DFT results

We ran HSE12s on Hf₁₅B₃C₂N₁₀ (C2/m, monoclinic) (close pair) (remark: doubtful: it includes the strain energy of another functional's geometry) and found that its defect–defect interaction energy (negative if attractive) is 0.100 eV. When Al₃Sc₃SiN₅ (Cm, monoclinic) (middle pair) is calculated with DFT-r2SCAN (remark: doubtful: it includes the strain energy of another functional's geometry), the defect–defect interaction energy (negative if attractive) is -3.743 eV. When InSn5O3F3Br3 (P1) (middle pair) is calculated with OFR2 (remark: doubtful: it includes the strain energy of another functional's geometry), the defect–defect interaction energy (negative if attractive) is -0.521 eV. We ran GFN1-xTB (tight binding) on Sn3Ge6Si14P (P1) (far pair) and found that its defect–defect interaction energy (negative if attractive) is 1.152 eV. When Cr₂Mo₄S₄AsSe₇ (Pm, monoclinic) (close pair) is calculated with r2SCAN+rVV10 (remark: doubtful: the cells may differ in a second way, such as a distortion that only some of them made, so their differences needn't come from the stated change), the defect–defect interaction energy (negative if attractive) is -0.471 eV. We ran DFT-r2SCAN on In₃Sn₂Mg₁₉ (P1, triclinic) (far pair) (remark: doubtful) and found that its defect–defect interaction energy (negative if attractive) is -0.105 eV. When In₅Rb₆GeAs₆ (P1, triclinic) (far pair) is calculated with DFT-PBEsol (remark: doubtful), the defect–defect interaction energy (negative if attractive) is 0.060 eV. When AlGa₅InSb₇ (Cm, monoclinic) (close pair) is calculated with PET-OMAD-S (machine-learned potential), the defect–defect interaction energy (negative if attractive) is -0.013 eV.